Computed values

r2SCAN+U gives HfV2F8 (C2/m) (at 300 K) a third-order force as a percentage of the second-order force for classical thermal displacements of 20, a percentage contribution of four-phonon processes to the scattering of heat-carrying phonons of 13 and a percent of lattice heat conduction due to interband phonon tunneling of 8.

PBEsol + SOC predicts that Sc2AsTe (P63/mmc) has an electrical resistivity at 300 K of 25.0 uOhm cm.

r2SCAN + SOC predicts that tetragonal ordered BaZr0.5Ti0.5N2 (P4mm) (remark: The undoped crystal's own electrons and holes change the coefficient by 10 μV/K or more up to 10¹⁸ per cm³ at 900 K, and the second set's often at heavier doping and lower temperature too. Those values hang on the gap, and on giving electrons and holes the same relaxation time. r2SCAN usually makes a gap too narrow. HSE06 gives these bands a gap of 1.86 eV) has an intrinsic S at T = 600 K (DOS scattering model) of -862 uV/K and an intrinsic S at T = 900 K (DOS scattering model) of -631 uV/K.

r2SCAN predicts that orthorhombic Ca2ScAlS5 (Cmc21) (temperature: 600 K) has a lattice thermal conductivity (κl) along [100] of 2.0 W/m·K, a b-axis lattice thermal conductivity of 0.77 W/m·K and a lattice thermal conductivity along the c axis of 0.75 W/m·K.

r2SCAN predicts that triclinic MgAl2TeSe3 (P1) has an index of refraction (polarization at polar angle 78° from z, azimuth −94° from x) of 2.297, an index of refraction (polarization at polar angle 78° from z, azimuth −2° from x) of 2.299 and an index of refraction (polarization at polar angle 17° from z, azimuth 131° from x) of 2.338.

r2SCAN predicts that Sr-åkermanite (Sr2MgSi2O7) (P-421m) (temperature: 600 K) has a lattice component of thermal conductivity (κl) of 1.8 W/m·K, a monoisotopic lattice thermal conductivity of 1.8 W/m·K, a lattice thermal conductivity of a polycrystal with 100 nm grains of 1.6 W/m·K, a phononic thermal diffusivity of 0.67 mm²/s, a heat capacity at constant volume (Cv) of 2.67 MJ/(m³ K) and an anharmonic phonon line width in % of frequency (heat-capacity-weighted average) of 6.1.

r2SCAN+U predicts that orthorhombic SrCaCrF7 (Pnma) (temperature: 300 K) has a lattice thermal conductivity (κl) along [100] of 1.2 W/m·K, a b-axis lattice thermal conductivity of 1.3 W/m·K and a lattice thermal conductivity along the c axis of 1.6 W/m·K.

r2SCAN gives Cu2AlBSe4 (I-4) (at 300 K) a lattice thermal conductivity along the a axis within a single 100 nm grain of 2.4 W/m·K, a lattice thermal conductivity along the b axis within a single 100 nm grain of 2.4 W/m·K and an intragrain lattice thermal conductivity along c for a grain size of 100 nm of 2.3 W/m·K.